Formula & Space group & Case & Theory & Remark & Substitution energy [eV] \\
\hline
orthorhombic ZrCaO3 & Pnma, #62 & K at the Zr position, 1/8 substitution & hybrid DFT (HSE06) & - & 14.06 \\
Bi2Sb2Te3 & R-3m, #166 & Pb at the Bi position, 1/8 substitution & PET-OMAD-S+D3(BJ) (machine-learned potential) & - & 0.32 \\
Ga7Pt2Sc & Fmmm, #69 & Sn at the Ga position (12-fold site), 1/21 substitution & DFT-PBEsol & - & 0.38 \\
Si2GeSn & P2/m, #10 & Sb at the Si position (next to 1 Ge and 3 Si), 1/16 substitution & SOGGA & doubtful & 0.41 \\
LiCNS & Pnma, #62 & Te at the S position, 1/16 substitution & hybrid DFT (HSE06) & - & 1.32 \\
Ga2AuPd2 & P4/mbm, #127 & Cd at the Au position, 1/6 substitution & hybrid DFT (HSE06) & doubtful: it includes the strain energy of another functional's geometry & -0.26 \\
MgNi2 & Fd-3m & Mn substituting for Ni, 1 in 16 & AM05 & doubtful: it includes the strain energy of another functional's geometry & 0.52 \\
SnCuAu2 & R3m, #160 & Pt at the Au position (10-fold site), 1/16 substitution & DFT-PBEsol & - & -0.43 \\
Ta3W4Cr & P4/mmm & Mo substituting for Cr, 1 in 4 & rSCAN & doubtful: it includes the strain energy of another functional's geometry & -0.67 \\
HfW2 & P63/mmc & Ta substituting for W (6-fold site), 1 in 24 & hybrid DFT (HSE06) & - & 0.14 \\
Cd7HgSe7Te & P3m1 & Li substituting for Cd (site 1 of 7), 1 in 21 & DFT (r2SCAN) & doubtful & -0.07 \\
RuTaBaAs2 & I-4m2, #119 & Si at the As position, 1/10 substitution & hybrid DFT (HSE06) & - & 0.83 \\
TiNb2Ta2C5 & R3m, #160 & Hf at the Nb position (site 2 of 2), 1/8 substitution & SG4 & doubtful: it includes the strain energy of another functional's geometry & -0.69 \\
RuIr3Si2 & Pmc21 & Au substituting for Ir (next to 6 Ir, 2 Ru and 5 Si), 1 in 12 & DFT-PBEsol & - & 1.19 \\
Ga6P4AsSb & Pm, #6 & Te at the As position, 1/4 substitution & hybrid DFT (HSE06) & doubtful: it includes the strain energy of another functional's geometry & 1.43 \\
Pt3Ti2S5Se5 & P1, #1 & Bi at the Ti position (next to 3 S and 3 Se), 1/4 substitution & HSE06+D3(BJ) & doubtful: it includes the strain energy of another functional's geometry & 4.13 \\